Calculated properties

AlO<sub>4</sub>P-34 by DFT (r2SCAN) -> net magnetization 0.00 μ_B/atom
NiO<sub>15</sub>Te<sub>7</sub> (P1) by HSE06+D3 -> max. atomic moment 1.68 μ_B, magnetic polarization J 0.07 T
Ni4N (Pm-3m) by DFT (PBEsol) -> incompressibility 236 GPa
Fe2GaAl (I4/mmm) by DFT (r2SCAN) -> density 6.83 g/cm³, decomposition energy (negative if stable) 62 meV atom⁻¹, E<sub>coh</sub> 4.07 eV/atom, N(E<sub>F</sub>) 0.23 per eV per atom
ErGeV (P4/nmm) by DFT (r2SCAN) -> density 8.54 g/cm³, decomposition energy (negative if stable) 48 meV atom⁻¹, N(E<sub>F</sub>) 0.42 per eV per atom
CoAlS3 (Pnma) by DFT (r2SCAN) -> shear modulus G 29 GPa, modulus of elasticity 72 GPa
MgRbS<sub>3</sub>Sc (Cmcm) by hybrid DFT (HSE06) -> calculated direct gap E<sub>g</sub>^dir 3.53 eV
Mn<sub>2</sub>O<sub>6</sub>Ti (P2<sub>1</sub>) by r²SCAN+U -> max. atomic moment 2.55 μ_B, magnetic polarization J 0.00 T, energetic preference for ferromagnetism over the lowest-lying alternative ordering -21 meV per magnetic atom